DFT results

orthorhombic ordered Mg0.75Hg0.25S in Pmn2_1 by r2SCAN => volume 23.5 Å³ per atom
Sc0.733Ca0.267Si in Cmcm, configurationally random alloy by r2SCAN => volume 19.4 Å³ per atom
GdGa0.375Sc0.625O3 in Pnma, configurationally random alloy by r2SCAN => volume 12.0 Å³ per atom
rhombohedral PaOBr2 in R3m by r2SCAN+rVV10 => volume 23.6 Å³ per atom
monoclinic MgHf5N6 in C2/m by r2SCAN => volume 11.4 Å³ per atom
CaSn0.375Zr0.625O3 in Pnma, random alloy by r2SCAN => volume 12.7 Å³ per atom
(Ni0.75Mg0.25)2V2O7 in P2_1/c, configurationally random alloy by r2SCAN+U => volume 11.4 Å³ per atom
rhombohedral Na2HfI6 in R-3 by r2SCAN+rVV10 => volume 37.4 Å³ per atom
monoclinic Hf2TiN2 in C2/m by r2SCAN => volume 13.0 Å³ per atom
monoclinic RhPoBr in C2/m by r2SCAN+rVV10 => volume 25.9 Å³ per atom
triclinic ThS2Br2 in P-1 by r2SCAN+rVV10 => volume 31.0 Å³ per atom
monoclinic BiCuF6 in C2/m by r2SCAN+rVV10 => volume 12.3 Å³ per atom